We ran r2SCAN+rVV10 on the reaction O-Sn(OMe)3* + H2O → O-Sn(OH)(OMe)2* + MeOH (co-reactant's ligand exchange; following O-H* + Sn(OMe)4 → O-Sn(OMe)3* + MeOH; the grafted Sn is bonded to two O of the surface) on hydroxylated bixbyite In2O3(111) with 3.4×10¹⁴ cm⁻² bridging OH groups (1.78 nm² cell) (remark: this method missed its lab check on barriers; the barrier may be largely the molecule's release from another site) and found that its activation barrier (from the adsorbed state) is 0.95 eV, its transition-state energy (relative to the separated reactants) is -0.39 eV, its reverse barrier (from the adsorbed products) is 0.01 eV and its overall barrier (largest rise from any state to a later one, desorption included) is 1.45 eV. When the reaction O-H* + Si2Cl6 → O-Si(SiCl3)Cl2* + HCl (first ligand exchange; SiCl3 = trichlorosilyl) on dried amorphous SiO2, with strained, exposed Si and 1.4 free OH per nm² (1.45 nm² cell) is calculated with HSE06-D3(BJ)//r2SCAN+rVV10 with a CCSD(T) cluster correction (remark: r2SCAN+rVV10 missed its lab check on barriers; may bind too strongly, as part of the slab is held; one patch of a glass that a learned potential made), the activation barrier (from the adsorbed state) is 1.06 eV. We ran rev-vdW-DF2//r2SCAN+rVV10 on the reaction TiCl3* → TiCl2* + Cl* (further dissociation; following TiCl4 → TiCl3* + Cl*; the grafted Ti is bonded to two Ge of the surface) on bare Ge(100), with buckled dimers (p(2×2)) (1.28 nm² cell) (remark: not checked against measurements; a spin crossing wasn't calculated) and found that its activation barrier is 1.61 eV. We ran HSE06-D3(BJ)//r2SCAN+rVV10 on the ligand transfer F* + SiCl4 → Cl* + SiFCl3, which hands Cl to a top Zr atom (originally bonded to 5 F and 3 O; already with 2 Cl in place of as many F) on fluorinated monoclinic ZrO2(-111), with 18.0 F per nm² (1.33 nm² cell) (remark: r2SCAN+rVV10 missed its lab check on barriers; a higher saddle may lie on the way; a lower path may exist; the saddle may be that of another motion; the starting surface has a lower form; the surface is metastable, as it has a lower form) and found that its activation barrier (from the adsorbed state) is 1.76 eV, its transition-state energy (relative to the separated reactants) is 1.13 eV, its reverse barrier (from the adsorbed products) is 1.35 eV and its overall barrier (largest rise from any state to a later one, desorption included) is 1.76 eV. We ran RPBE//r2SCAN+rVV10 on the etch step (*NH)(*O)Si(OH)2 + H2O(g) + H2O(g) → (*O)Si(OH)3 + *NH2 + H2O(g) (H2O breaking the Si-N back bond, with a second H2O as the proton's relay; once the site has reacted with 1 H2O) on amorphous Si2N2O with 1.7 NH2, 3.4 OH and 3.4 NH per nm² (at the Si that starts bonded to O at 1.62, O at 1.63, O at 1.66 and N at 1.71 Å, whose 1.71 Å bond breaks, 1.18 nm² cell) (remark: r2SCAN+rVV10 missed its lab check on barriers; a higher saddle may lie on the way; its edge-sharing tetrahedra may be unusually reactive; one patch of a glass that a learned potential made; one site of one small amorphous model; the surface is metastable, as it has a lower form) and found that its activation barrier (from the adsorbed state) is 2.22 eV, its transition-state energy (relative to the separated reactants) is 1.51 eV, its reverse barrier (from the adsorbed products) is 0.46 eV and its overall barrier (largest rise from any state to a later one, desorption included) is 2.22 eV. When the etch step H2O2(g) → H2O (near the surface, with no covalent bond to it) + O (on the site's own Si and its neighbour Si), with the surface's Si-Si parted (the first reaction of H2O2 near the Si-Si back bond of (*Si)(*SiH)SiF2; once the site has reacted with 1 HF) on Si(110), with one H on each top Si atom (1.25 nm² cell) is calculated with r2SCAN+rVV10 (remark: this method missed its lab check on barriers; another bond may react more easily), the activation barrier (from the adsorbed state) is 0.27 eV, the transition-state energy (relative to the separated reactants) is -0.08 eV and the reverse barrier is 5.54 eV.